transition-state theory on r²SCAN+rVV10 run on Zn2SiO4 (amorphous), reaction Zn-O + H2O → Zn-OH + H-O of one molecule with one Zn-O bond, single 1.93 Å bond chosen for low ETS, 4 O around the attacked Zn, 1 Si and 2 Zn around the leaving O, whose other bonds make 107° and 117° with this one (remark: not checked against measurements; a learned potential made the glass; other bonds change too; the search is unsure in glasses with a metal; includes the molecule's move from another atom, where it may react more easily; rough, as the saddle's unstable mode wasn't resolved; the attacked bond doesn't fully break; no tunnelling or back reaction) finished: log10 of the rate constant in s⁻¹ (once the molecule is beside the bond, 400 °C) = 11.0, log10 of the rate constant in s⁻¹ (once the molecule is beside the bond, 900 °C) = 11.8